Calculated properties

Task: estimate the r2SCAN+rVV10 result for C10H12FeN6O2PdS4 (P-1).
Answer: net moment 0.00 μB/atom